First-principles data

Q: What does r²SCAN give for low-density amorphous InGaZnO4 (mass density 5.24 g/cm³) containing an H_i defect (168-atom sample no. 1) (remark: a learned potential made the glass; the activation energy is too high, to judge by measurements)?
A: The E_m (long-range, from the deepest site), q = +1 is 1.29 eV.

Task: estimate the DD-PBE0 result for an O vacancy in amorphous Ga-Zn oxide (Ga:Zn = 1:5) (150-atom sample no. 4) (remark: a learned potential made the glass; not checked against measurements).
Answer: E_m (long-range, from the deepest site), q = +2 1.53 eV

Q: What does DD-PBE0 give for V_O in a-In-Ga-Zn-O (In:Ga:Zn = 1:4:1) (174-atom sample no. 6) (remark: a learned potential made the glass; not checked against measurements; the highest saddle's energy is only estimated)?
A: The E_m (long-range, from the deepest site), q = +2 is 1.80 eV.

Q: What does HSE06 (relaxed in HSE06) give for O vacancy in amorphous In–Ga–O with a cation ratio In:Ga of 2:1 (180-atom sample no. 8) (remark: a learned potential made the glass; not checked against measurements; the highest saddle's energy is only estimated)?
A: The E_m (long-range, from the deepest site), q = +2 is 1.30 eV.